Calculated properties

Q: What does DFT (r2SCAN) give for Li2O2 (P-6m2)?
A: The mh (∥ ab) is 3.4 m₀ and the hole mass parallel to the c-axis is 1.9 m₀.